Relaxed structures from a DFT study of a P vacancy near the interface of Al2O3 on In-terminated InP(001)

They can include metastable forms and reference structures, such as a clean host or a free molecule. Learned potentials proposed many of the starting structures, and made any amorphous part.

A periodic cell (Al58H2In56O98P47, charge +3), relaxed in r2SCAN:
261
Lattice="11.8136 0 0 0 11.8136 0 0.3338 0.4991 31.6408" pbc="T T T"
O 7.414 10.631 0.133
In 0.101 11.685 0.143
In 5.901 0.246 0.29
In 9.381 3.346 0.333
In 2.996 2.588 0.386
In 11.429 5.955 0.493
In 8.646 9.147 0.827
In 2.87 9.1 0.928
P 4.495 4.459 1.393
O 9.808 5.114 1.548
P 7.614 1.821 1.582
P 7.229 7.3 1.715
P 1.367 1.393 1.844
P 1.346 7.309 1.8
P 10.475 10.466 1.864
P 4.545 10.585 1.987
In 8.875 0.201 3.143
In 5.976 3.096 3.102
In 3.094 5.881 3.089
In 8.818 6.011 3.205
In 5.919 8.916 3.311
In 2.971 0.108 3.434
In 11.837 8.94 3.374
In 0.249 2.808 3.559
P 7.468 10.457 4.636
P 4.526 1.666 4.682
P 7.402 4.516 4.677
P 1.588 4.565 4.691
P 4.405 7.421 4.672
P 10.334 7.421 4.702
P 10.29 1.575 4.775
P 1.503 10.404 4.813
In 5.974 0.114 6.158
In 3.064 3.079 6.241
In 5.96 6.022 6.181
In 11.859 6.016 6.214
In 3.006 8.925 6.248
In 8.899 8.986 6.181
In 8.852 3.102 6.253
In 11.834 11.911 6.271
P 7.412 7.529 7.64
P 4.489 10.462 7.635
P 1.532 1.615 7.653
P 7.407 1.586 7.679
P 4.496 4.583 7.682
P 10.381 4.553 7.669
P 1.506 7.487 7.689
P 10.349 10.441 7.687
In 8.913 6.074 9.14
In 3.015 11.946 9.146
In 5.961 3.096 9.175
In 11.87 3.087 9.17
In 3.01 6.042 9.178
In 5.956 9.009 9.159
In 11.853 8.992 9.175
In 8.903 11.951 9.18
P 4.468 1.633 10.616
P 10.395 1.615 10.629
P 1.505 4.599 10.624
P 7.443 4.605 10.606
P 4.492 7.521 10.624
P 10.384 7.522 10.637
P 1.505 10.5 10.608
P 7.426 10.479 10.632
In 5.987 0.198 12.102
In 2.994 3.134 12.087
In 8.941 3.15 12.085
In 5.995 6.079 12.137
In 2.974 8.997 12.058
In 8.911 9.008 12.114
In 11.866 6.069 12.154
In 11.865 11.966 12.153
P 4.465 10.487 13.46
P 1.5 1.718 13.572
P 7.462 1.713 13.55
P 4.483 4.595 13.561
P 10.397 4.585 13.621
P 7.494 7.528 13.631
P 1.516 7.585 13.608
P 10.348 10.491 13.6
In 3.041 12.014 14.898
In 3.017 6.077 15.03
In 6.001 9.13 14.959
In 8.927 0.252 15.054
In 5.952 3.135 15.063
In 11.777 8.99 15.113
In 11.849 3.142 15.165
In 8.959 6.029 15.163
P 4.63 1.445 16.443
P 4.612 7.554 16.426
P 1.414 10.711 16.358
P 7.281 10.742 16.453
P 10.411 1.605 16.647
P 7.426 4.547 16.629
P 1.565 4.67 16.566
P 10.486 7.421 16.73
In 2.985 9.102 17.439
In 8.826 9.11 17.539
In 3.042 2.919 17.643
In 6.339 6.429 17.943
In 8.854 2.974 18.14
In 0.355 0.419 18.173
In 6.035 0.354 18.443
In 0.469 6.162 18.406
O 1.493 7.945 18.356
O 7.289 8.114 18.6
O 1.499 2.037 18.795
O 7.755 1.417 19.14
O 4.409 3.336 19.154
H 9.637 4.039 19.259
O 2.647 10.173 19.283
O 8.595 10.259 19.351
O 3.367 6.029 19.646
Al 1.282 9.014 19.72
O 4.297 0.709 19.762
O 5.599 10.266 19.797
O 0.684 4.637 19.901
Al 7.107 9.319 19.893
Al 4.572 4.848 19.976
O 6.06 5.834 19.963
O 11.387 9.372 19.957
O 11.515 11.814 20.104
Al 1.089 2.954 20.23
Al 10.071 10.684 20.302
Al 3.938 10.872 20.3
O 11.716 6.998 20.642
Al 4.335 2.267 20.729
Al 7.931 1.466 20.941
O 11.378 2.512 21.018
O 6.214 2.223 21.123
Al 3.062 6.857 21.103
O 2.246 8.377 21.087
O 2.55 2.982 21.242
O 9.492 0.496 21.334
Al 0.435 5.546 21.381
O 7.132 8.271 21.381
Al 6.172 6.752 21.508
Al 10.942 8.38 21.485
O 4.721 4.072 21.584
O 9.554 9.585 21.606
O 8.498 3.116 21.686
Al 11.336 0.829 21.761
O 3.14 10.714 21.981
Al 10.225 3.321 22.125
Al 6.66 3.731 22.093
O 2.1 5.713 22.134
O 4.513 6.983 22.124
O 7.27 12.029 22.16
O 4.226 1.249 22.347
O 10.923 4.945 22.407
O 6.908 5.494 22.543
O 1.178 0.962 22.561
Al 3.036 4.127 22.589
Al 8.439 8.617 22.65
Al 2.128 9.316 22.599
O 9.839 7.44 22.676
O 0.312 9.128 22.655
Al 5.908 1.162 22.778
Al 2.805 0.396 22.983
Al 8.903 11.606 23.013
O 10.79 11.55 23.24
O 10.908 2.408 23.485
O 6.465 2.766 23.567
Al 10.267 6.063 23.655
O 1.57 3.806 23.805
O 2.828 8.162 23.792
O 8.48 10.045 23.835
Al 0.962 2.124 23.947
O 4.088 4.839 23.867
Al 3.769 6.637 23.879
Al 11.739 10.29 23.944
O 7.558 7.756 24.045
O 8.754 1.173 24.216
Al 7.309 6.028 24.204
O 1.743 10.404 24.233
O 2.726 1.335 24.53
O 8.948 5.22 24.462
O 6.048 0.529 24.56
O 11.682 6.413 24.695
Al 7.24 1.828 24.807
Al 1.162 5.153 24.937
O 5.195 6.862 24.902
Al 10.241 1.739 25.102
Al 8.168 9.018 25.233
Al 2.348 9.052 25.245
O 12.017 1.56 25.445
Al 4.984 4.828 25.402
O 10.966 9.61 25.384
O 6.768 4.893 25.46
O 2.594 6.006 25.489
O 6.306 9.644 25.687
O 9.415 7.622 25.805
Al 8.47 4.173 25.929
Al 11.361 7.843 25.93
Al 3.62 1.603 26.019
O 10.153 3.38 26.047
Al 5.32 8.214 26.017
Al 5.935 11.354 25.997
O 4.567 3.168 26.141
O 7.73 2.551 26.303
O 1.236 8.391 26.422
O 3.696 8.881 26.357
O 9.722 0.536 26.532
O 0.976 4.416 26.557
O 4.47 12.004 26.745
O 8.594 9.805 26.844
Al 10.295 10.605 26.808
Al 0.716 1.121 27.023
O 4.518 5.519 27.119
Al 2.566 5.256 27.221
O 6.517 7.563 27.248
O 12.079 11.289 27.172
O 2.341 1.667 27.305
Al 11.36 3.7 27.318
Al 9.345 6.659 27.258
O 11.094 6.728 27.398
O 6.818 12.109 27.36
O 8.715 5.059 27.508
Al 8.343 1.215 27.566
Al 2.622 8.24 27.79
Al 4.836 3.812 27.871
Al 7.638 8.792 27.948
O 11.554 2.115 28.174
Al 5.572 6.408 28.334
O 1.91 6.596 28.297
O 10.887 9.455 28.271
O 3.096 3.981 28.391
Al 5.299 0.595 28.488
O 6.275 4.67 28.643
O 8.805 7.626 28.615
O 4.263 7.824 28.551
O 4.862 2.286 28.698
Al 0.423 10.486 28.695
O 8.793 2.582 28.753
Al 12.054 6.291 28.777
O 2.008 9.665 28.847
Al 3.032 2.155 28.899
Al 7.998 4.17 28.942
O 11.655 4.557 28.929
O 9.015 11.945 29.029
O 6.732 9.614 29.191
O 3.586 12.152 29.312
Al 10.354 1.286 29.355
Al 10.114 8.445 29.477
Al 5.32 8.627 29.732
O 11.692 11.781 29.805
O 6.347 12.093 29.907
O 6.045 7.028 30.019
Al 3.012 10.673 29.956
Al 7.826 10.961 29.991
O 11.319 7.253 30.132
Al 0.367 3.41 30.228
O 1.967 2.594 30.318
O 9.197 9.544 30.423
O 8.295 4.774 30.625
O 4.233 9.587 30.671
O 10.843 2.291 30.788
O 2.032 10.881 31.402
H 4.723 1.983 31.579
O 11.933 4.487 31.603
In 6.822 5.996 31.613

A periodic cell (Al58H2In56O98P47, charge +1), relaxed in r2SCAN:
261
Lattice="11.8136 0 0 0 11.8136 0 0.3338 0.4991 31.6408" pbc="T T T"
H 4.268 1.561 0.001
In 6.468 5.476 0.018
O 7.335 10.642 0.158
In 0.229 11.752 0.182
In 5.753 0.27 0.275
In 2.749 2.819 0.376
In 11.631 5.941 0.428
In 9.3 3.277 0.618
In 8.607 9.19 0.862
In 2.871 9.089 0.956
O 9.799 5.357 1.206
P 4.435 4.508 1.429
P 7.442 1.735 1.623
P 7.204 7.315 1.716
P 10.446 10.532 1.845
P 1.337 1.436 1.907
P 1.344 7.364 1.857
P 4.506 10.578 2.015
In 11.386 3.017 2.93
In 5.887 3.095 3.102
In 8.902 6.008 3.07
In 8.81 0.205 3.196
In 2.972 5.84 3.167
In 5.857 8.872 3.312
In 2.914 0.142 3.416
In 11.781 8.994 3.357
P 1.347 4.374 4.499
P 7.429 4.526 4.595
P 7.405 10.409 4.647
P 4.475 1.662 4.706
P 4.358 7.38 4.696
P 10.313 7.417 4.677
P 10.298 1.552 4.76
P 1.481 10.406 4.819
In 5.93 0.1 6.141
In 2.89 3.083 6.117
In 11.864 5.928 6.09
In 5.955 5.975 6.132
In 11.782 0.103 6.226
In 8.835 3.051 6.17
In 2.96 8.901 6.232
In 8.86 8.951 6.161
P 4.42 4.535 7.599
P 10.342 4.537 7.622
P 1.451 7.433 7.646
P 7.376 7.491 7.633
P 4.446 10.442 7.634
P 1.481 1.597 7.651
P 7.373 1.579 7.659
P 10.321 10.41 7.671
In 5.894 3.08 9.108
In 11.82 3.081 9.125
In 2.986 6.013 9.112
In 8.891 6.038 9.101
In 11.816 8.947 9.128
In 5.923 8.985 9.128
In 2.971 11.936 9.116
In 8.872 11.931 9.134
P 4.434 1.615 10.604
P 10.358 1.598 10.612
P 1.478 4.583 10.6
P 7.395 4.576 10.574
P 4.455 7.493 10.603
P 10.352 7.492 10.627
P 1.467 10.468 10.585
P 7.397 10.461 10.616
In 8.901 3.133 12.05
In 2.946 8.979 12.027
In 2.963 3.121 12.056
In 11.845 6.05 12.126
In 5.968 6.059 12.101
In 8.885 8.99 12.083
In 11.837 11.948 12.114
In 5.96 11.997 12.073
P 7.436 1.696 13.543
P 4.439 10.47 13.45
P 1.476 1.699 13.557
P 4.458 4.578 13.55
P 10.368 4.566 13.606
P 7.468 7.511 13.617
P 1.494 7.569 13.601
P 10.323 10.474 13.588
In 5.982 9.116 14.94
In 3.021 12.003 14.883
In 8.909 0.239 15.036
In 5.93 3.124 15.047
In 3 6.065 15.016
In 11.831 3.13 15.141
In 8.938 6.017 15.143
In 11.76 8.981 15.095
P 4.613 1.433 16.443
P 4.599 7.542 16.425
P 1.395 10.703 16.359
P 7.266 10.728 16.448
P 10.395 1.597 16.639
P 7.403 4.541 16.627
P 1.55 4.657 16.564
P 10.471 7.41 16.724
In 2.972 9.095 17.428
In 8.817 9.104 17.534
In 3.041 2.919 17.649
In 6.329 6.427 17.951
In 8.843 2.971 18.127
In 0.344 0.429 18.168
In 6.037 0.348 18.436
In 0.456 6.155 18.401
O 1.492 7.933 18.364
O 7.288 8.107 18.612
O 1.502 2.034 18.808
O 7.754 1.413 19.144
O 4.411 3.335 19.165
H 9.633 4.027 19.251
O 2.663 10.158 19.284
O 8.607 10.251 19.354
O 3.387 6.032 19.663
Al 1.294 9.005 19.726
O 4.306 0.706 19.769
O 5.611 10.261 19.81
O 0.694 4.637 19.908
Al 7.119 9.315 19.906
Al 4.584 4.844 19.992
O 6.074 5.83 19.979
O 11.405 9.375 19.977
O 11.519 11.818 20.104
Al 1.1 2.954 20.244
Al 10.079 10.682 20.31
Al 3.949 10.867 20.303
Al 4.347 2.262 20.743
O 11.716 6.996 20.65
Al 7.939 1.465 20.945
O 11.386 2.514 21.027
O 6.226 2.226 21.133
Al 3.076 6.854 21.124
O 2.251 8.37 21.096
O 9.5 0.495 21.336
O 2.563 2.984 21.256
Al 0.442 5.546 21.389
O 7.144 8.268 21.395
Al 6.182 6.75 21.527
Al 10.952 8.38 21.501
O 4.732 4.068 21.598
O 9.559 9.578 21.61
O 8.511 3.116 21.693
Al 11.347 0.829 21.767
O 3.147 10.711 21.977
Al 10.236 3.321 22.142
Al 6.674 3.731 22.11
O 2.106 5.708 22.139
O 4.525 6.985 22.143
O 7.283 12.026 22.163
O 4.244 1.235 22.354
O 10.929 4.947 22.416
O 1.191 0.965 22.563
Al 3.047 4.131 22.609
O 6.921 5.494 22.561
Al 2.135 9.317 22.603
O 9.854 7.441 22.691
Al 8.452 8.617 22.671
O 0.321 9.126 22.674
Al 5.927 1.159 22.796
Al 2.814 0.389 22.994
Al 8.916 11.609 23.026
O 10.804 11.542 23.228
O 10.924 2.41 23.496
O 6.481 2.763 23.581
Al 10.281 6.065 23.675
O 1.584 3.808 23.821
O 2.838 8.17 23.796
O 4.112 4.848 23.877
Al 3.778 6.645 23.923
O 8.5 10.046 23.851
Al 0.977 2.121 23.96
Al 11.751 10.298 23.96
O 7.58 7.757 24.061
O 8.777 1.182 24.218
Al 7.325 6.031 24.226
O 1.763 10.424 24.223
O 2.743 1.344 24.529
O 8.96 5.223 24.478
O 6.087 0.522 24.559
O 11.703 6.414 24.699
Al 7.266 1.831 24.826
O 5.208 6.879 24.932
Al 1.176 5.154 24.96
Al 10.254 1.753 25.131
Al 2.369 9.077 25.245
Al 8.188 9.02 25.263
O 12.031 1.538 25.446
Al 4.999 4.827 25.422
O 10.989 9.628 25.407
O 6.783 4.897 25.477
O 2.615 6.008 25.489
O 6.332 9.641 25.699
O 9.442 7.623 25.823
Al 11.385 7.852 25.942
Al 3.632 1.603 26.029
Al 8.49 4.186 25.969
Al 5.969 11.352 25.999
O 4.576 3.173 26.143
O 10.181 3.407 26.054
Al 5.34 8.222 26.069
O 7.762 2.558 26.315
O 3.714 8.917 26.348
O 1.259 8.402 26.408
O 9.732 0.539 26.535
O 0.995 4.426 26.578
O 4.497 12.003 26.721
O 8.624 9.807 26.868
Al 10.326 10.621 26.852
Al 0.714 1.148 27.047
O 4.535 5.518 27.131
Al 2.592 5.259 27.245
O 12.094 11.314 27.22
O 2.356 1.66 27.303
Al 9.386 6.673 27.295
O 6.578 7.559 27.259
Al 11.362 3.741 27.358
O 11.138 6.742 27.401
O 6.853 12.114 27.351
O 8.743 5.074 27.546
Al 8.381 1.218 27.606
Al 2.644 8.27 27.789
Al 4.849 3.806 27.89
Al 7.683 8.798 27.991
O 11.541 2.145 28.157
Al 5.615 6.402 28.343
O 1.956 6.622 28.282
O 10.905 9.503 28.323
O 3.112 3.974 28.41
Al 5.326 0.579 28.481
O 4.318 7.856 28.506
O 6.299 4.661 28.633
O 4.875 2.264 28.671
O 8.859 7.642 28.652
O 8.832 2.612 28.762
Al 12.107 6.331 28.796
O 2.012 9.678 28.839
Al 0.427 10.553 28.772
Al 3.058 2.107 28.91
Al 8.019 4.181 29.013
O 11.671 4.609 28.954
O 9.049 12.007 29.082
O 6.751 9.625 29.203
O 3.631 12.101 29.284
Al 10.372 1.419 29.431
Al 10.148 8.481 29.535
Al 5.354 8.621 29.744
O 11.695 11.877 29.863
O 6.365 12.116 29.893
O 6.061 7.014 30.02
Al 3.045 10.64 29.96
Al 7.841 11.001 30.032
O 11.399 7.312 30.121
O 1.948 2.455 30.264
Al 0.51 3.531 30.261
O 9.197 9.584 30.445
O 8.239 4.707 30.713
O 4.248 9.55 30.682
O 10.898 2.541 30.805
O 1.109 4.728 31.41
O 2.026 10.825 31.37

A periodic cell (Al58H2In56O98P47, charge +2, net moment 1 μB), relaxed in r2SCAN:
261
Lattice="11.8136 0 0 0 11.8136 0 0.3338 0.4991 31.6408" pbc="T T T"
O 7.408 10.63 0.142
In 0.144 11.702 0.172
In 5.898 0.249 0.31
In 2.979 2.564 0.429
In 9.407 3.371 0.404
In 11.446 6.015 0.488
In 8.635 9.147 0.848
In 2.883 9.105 0.946
P 4.476 4.463 1.406
O 9.719 5.276 1.409
P 7.599 1.816 1.595
P 7.19 7.319 1.728
P 1.356 7.332 1.82
P 1.333 1.408 1.884
P 10.463 10.479 1.865
P 4.529 10.604 2.011
In 5.961 3.095 3.102
In 3.042 5.849 3.133
In 8.872 0.216 3.181
In 11.681 3.057 3.195
In 8.816 6.029 3.188
In 5.885 8.918 3.324
In 2.927 0.137 3.438
In 11.822 8.957 3.374
P 1.5 4.466 4.624
P 7.453 10.443 4.643
P 4.517 1.661 4.688
P 7.411 4.513 4.666
P 4.388 7.403 4.682
P 10.331 7.42 4.704
P 10.325 1.57 4.77
P 1.5 10.397 4.826
In 5.963 0.107 6.152
In 11.822 0.109 6.249
In 3.002 3.076 6.189
In 8.862 3.061 6.217
In 0.067 5.971 6.158
In 5.954 6.003 6.172
In 2.993 8.908 6.248
In 8.893 8.979 6.179
P 10.372 4.543 7.647
P 7.404 7.514 7.638
P 4.478 10.451 7.637
P 1.523 1.605 7.658
P 7.397 1.581 7.676
P 4.468 4.559 7.657
P 1.487 7.462 7.678
P 10.349 10.433 7.685
In 11.856 3.083 9.148
In 8.912 6.055 9.12
In 5.949 8.998 9.148
In 3.004 11.938 9.136
In 5.941 3.089 9.15
In 3.003 6.027 9.155
In 11.842 8.973 9.157
In 8.896 11.94 9.162
P 4.461 1.623 10.614
P 10.386 1.607 10.623
P 1.497 4.589 10.618
P 7.431 4.593 10.595
P 4.482 7.507 10.618
P 10.375 7.506 10.634
P 1.495 10.484 10.602
P 7.42 10.47 10.629
In 2.968 8.987 12.046
In 5.981 0.19 12.091
In 2.986 3.126 12.074
In 8.931 3.141 12.07
In 5.989 6.069 12.122
In 11.861 6.059 12.143
In 8.905 8.997 12.101
In 11.858 11.957 12.136
P 7.457 1.704 13.549
P 4.458 10.477 13.458
P 1.494 1.708 13.568
P 4.478 4.586 13.558
P 10.389 4.575 13.617
P 7.488 7.519 13.627
P 1.511 7.576 13.606
P 10.342 10.481 13.596
In 3.037 12.006 14.892
In 8.923 0.244 15.046
In 3.014 6.069 15.024
In 5.997 9.121 14.952
In 5.947 3.128 15.056
In 11.774 8.984 15.105
In 11.845 3.134 15.155
In 8.953 6.021 15.155
P 4.626 1.438 16.443
P 4.61 7.547 16.426
P 1.409 10.705 16.359
P 7.278 10.734 16.452
P 10.407 1.599 16.645
P 7.42 4.541 16.629
P 1.563 4.662 16.565
P 10.483 7.414 16.728
In 2.982 9.097 17.435
In 8.825 9.105 17.536
In 3.044 2.916 17.645
In 6.338 6.425 17.945
In 8.852 2.97 18.135
In 0.352 0.421 18.171
In 6.037 0.349 18.439
In 0.467 6.156 18.401
O 1.496 7.938 18.36
O 7.291 8.108 18.604
O 1.502 2.033 18.8
O 7.755 1.413 19.143
O 4.412 3.333 19.159
H 9.636 4.029 19.259
O 2.655 10.165 19.285
O 8.602 10.253 19.352
O 3.375 6.026 19.653
Al 1.289 9.008 19.722
O 4.302 0.705 19.766
O 5.606 10.261 19.802
O 0.689 4.635 19.904
Al 7.113 9.315 19.896
Al 4.578 4.844 19.982
O 6.066 5.831 19.968
O 11.397 9.372 19.965
O 11.519 11.814 20.105
Al 1.095 2.952 20.235
Al 10.076 10.682 20.304
Al 3.944 10.867 20.302
O 11.719 6.997 20.647
Al 4.341 2.262 20.735
Al 7.934 1.463 20.943
O 11.383 2.51 21.022
O 6.219 2.222 21.127
Al 3.068 6.853 21.111
O 2.251 8.372 21.091
O 2.557 2.981 21.247
O 9.496 0.494 21.334
Al 0.439 5.544 21.384
O 7.138 8.268 21.385
Al 6.177 6.749 21.515
Al 10.948 8.379 21.492
O 4.726 4.069 21.59
O 9.558 9.581 21.607
O 8.504 3.114 21.689
Al 11.342 0.827 21.764
O 3.146 10.71 21.981
Al 10.23 3.319 22.131
Al 6.667 3.729 22.099
O 2.103 5.709 22.137
O 4.518 6.98 22.131
O 7.275 12.026 22.162
O 4.232 1.242 22.352
O 10.926 4.944 22.409
O 6.914 5.492 22.549
O 1.185 0.961 22.564
Al 3.042 4.125 22.596
Al 2.134 9.314 22.601
O 9.846 7.439 22.68
Al 8.445 8.616 22.656
O 0.319 9.126 22.662
Al 5.915 1.159 22.787
Al 2.81 0.389 22.993
Al 8.909 11.606 23.017
O 10.797 11.545 23.234
O 10.916 2.407 23.489
O 6.471 2.762 23.572
Al 10.273 6.063 23.661
O 1.577 3.804 23.808
O 2.835 8.165 23.794
O 8.489 10.045 23.838
O 4.098 4.838 23.872
Al 3.772 6.637 23.898
Al 11.747 10.293 23.95
Al 0.969 2.121 23.953
O 7.567 7.757 24.049
O 8.764 1.175 24.214
Al 7.315 6.029 24.212
O 1.755 10.411 24.23
O 2.735 1.336 24.535
O 8.954 5.221 24.467
O 6.062 0.525 24.564
O 11.692 6.414 24.692
Al 7.252 1.826 24.813
Al 1.168 5.153 24.94
O 5.205 6.867 24.907
Al 10.247 1.742 25.113
Al 8.176 9.02 25.242
Al 2.358 9.059 25.247
O 12.024 1.549 25.445
Al 4.994 4.822 25.408
O 10.976 9.616 25.39
O 6.776 4.892 25.464
O 2.601 6.01 25.482
O 6.315 9.645 25.692
O 9.426 7.623 25.806
Al 8.481 4.175 25.942
Al 11.371 7.846 25.933
Al 3.625 1.602 26.03
O 10.167 3.388 26.048
Al 5.33 8.215 26.031
Al 5.945 11.355 26.006
O 4.576 3.166 26.143
O 7.745 2.551 26.303
O 1.246 8.394 26.417
O 3.705 8.888 26.356
O 9.725 0.535 26.529
O 0.987 4.417 26.557
O 4.476 12.003 26.747
O 8.604 9.806 26.85
Al 10.307 10.61 26.822
Al 0.719 1.127 27.031
O 4.527 5.522 27.117
Al 2.576 5.261 27.223
O 12.089 11.294 27.185
O 2.345 1.67 27.311
Al 11.369 3.708 27.33
Al 9.359 6.663 27.266
O 6.537 7.562 27.25
O 11.109 6.73 27.393
O 6.827 12.114 27.365
O 8.726 5.063 27.517
Al 8.357 1.215 27.58
Al 2.633 8.249 27.795
Al 4.844 3.812 27.877
Al 7.652 8.794 27.959
O 11.547 2.117 28.164
Al 5.589 6.406 28.34
O 1.924 6.604 28.291
O 10.894 9.474 28.282
O 3.105 3.985 28.387
Al 5.306 0.595 28.503
O 4.282 7.83 28.544
O 6.286 4.668 28.636
O 8.824 7.633 28.62
O 4.864 2.285 28.697
Al 0.429 10.506 28.719
O 8.8 2.588 28.751
Al 12.068 6.303 28.782
O 2.016 9.671 28.843
Al 3.035 2.159 28.911
O 11.671 4.569 28.93
Al 8.008 4.173 28.964
O 9.029 11.956 29.041
O 6.74 9.617 29.194
O 3.593 12.148 29.316
Al 10.366 1.312 29.381
Al 10.124 8.462 29.489
Al 5.335 8.623 29.743
O 11.703 11.806 29.826
O 6.356 12.098 29.915
O 6.058 7.021 30.022
Al 3.025 10.666 29.963
Al 7.835 10.969 30.006
O 11.346 7.285 30.117
O 1.97 2.603 30.314
Al 0.387 3.451 30.259
O 9.197 9.552 30.434
O 8.291 4.758 30.646
O 4.244 9.58 30.676
O 10.851 2.346 30.79
O 2.029 10.853 31.395
H 4.718 1.982 31.58
O 12.003 4.555 31.606
In 6.827 5.987 31.637
